Simulation summary

| formula | symmetry | case | method | remark | result |
|---|---|---|---|---|---|
| Sr2MnSnO6 | No. 164 | - | GGA-PBE | - | net magnetic moment 0.3 μB per atom |
| InGaAlN3 | No. 156 | - | LDA | - | mean electron effective mass 0.12 electron masses |
| (010)-oriented CsNC surface | No. 38 | film thickness 8.6 Å | r2SCAN+D4 | - | theoretical smallest direct gap 5.395 eV |
| LiNbO3 | No. 12 | - | GGA-PBEsol | doubtful | hole mass (harmonic mean over directions) 1.438 m_e |